Computed values

| crystal | space group | theory | result | measured |
|---|---|---|---|---|
| Mo₂NiB₂ | Immm | DFT (r2SCAN) | density 8.85 g/cm³; energy above competing phases -24 meV/atom; cohesive energy 6.16 eV/atom; states at Fermi level 0.35 per eV per atom | density 8.4 g/cm³ |
| Zr₂Ta₂NbAl₁₅ | P4/mmm | DFT (PBEsol) | density 5.33 g/cm³; energy above competing phases 43 meV/atom; states at Fermi level 0.34 per eV per atom | - |
| Sc₂Ti₂V₃W₅B₈C₄ | Amm2 | DFT (PBEsol) | density 9.39 g/cm³; energy above competing phases 26 meV/atom; states at Fermi level 0.43 per eV per atom | - |
| AlTe₂Br₄ | I4/mmm | r2SCAN+rVV10 | density 3.91 g/cm³; energy above competing phases 42 meV/atom; cohesive energy 2.85 eV/atom | - |
| Li₂HfO₃ | C2/c | DFT (r2SCAN) | density 6.69 g/cm³; energy above competing phases -23 meV/atom; cohesive energy 6.01 eV/atom | Li2HfO3 (Cc): density 6.54 g/cm³ (directly measured, not X-ray density) |
| DyIr₃Si₂ | Imma | DFT (r2SCAN) | density 13.83 g/cm³; energy above competing phases 32 meV/atom; states at Fermi level 0.22 per eV per atom | - |
| Y₃Ga₂Te₂ | P6̄m2 | r2SCAN+rVV10 | density 6.11 g/cm³; energy above competing phases 48 meV/atom; cohesive energy 4.70 eV/atom; states at Fermi level 0.42 per eV per atom | - |
| W₂Be | I4/mcm | DFT (r2SCAN) | density 16.00 g/cm³; energy above competing phases 56 meV/atom; cohesive energy 6.68 eV/atom; states at Fermi level 0.31 per eV per atom | - |
| Ta₃N | I4/mmm | DFT (r2SCAN) | density 15.73 g/cm³; energy above competing phases 140 meV/atom; cohesive energy 7.80 eV/atom; states at Fermi level 0.37 per eV per atom | - |
| TiNi₅Al₂ | Cmmm | DFT (r2SCAN) | density 6.98 g/cm³; energy above competing phases 105 meV/atom; cohesive energy 4.86 eV/atom; states at Fermi level 0.62 per eV per atom | - |
| MgNb₄N₃ | R3̄m | DFT (r2SCAN) | density 7.12 g/cm³; energy above competing phases 135 meV/atom; cohesive energy 6.20 eV/atom; states at Fermi level 0.42 per eV per atom | - |
| Ti₂Si | I4/mcm | DFT (r2SCAN) | density 4.44 g/cm³; energy above competing phases -1 meV/atom; cohesive energy 5.39 eV/atom; states at Fermi level 0.43 per eV per atom | - |
| PdTi₂Te₄ | C2/m | DFT (r2SCAN) | density 6.90 g/cm³; cohesive energy 3.94 eV/atom; states at Fermi level 0.438 per eV per atom | - |
| HoPtBe | Pnma | DFT (r2SCAN) | density 12.04 g/cm³; states at Fermi level 0.457 per eV per atom | - |
| Ni3In | P63/mmc | DFT (r2SCAN) | density 9.52 g/cm³; energy above competing phases 51 meV/atom; states at Fermi level 0.65 per eV per atom | - |
| Ni₉Ge₂Si | P4/mmm | DFT (r2SCAN) | density 8.98 g/cm³; energy above competing phases 0 meV/atom; cohesive energy 4.83 eV/atom; states at Fermi level 0.49 per eV per atom | - |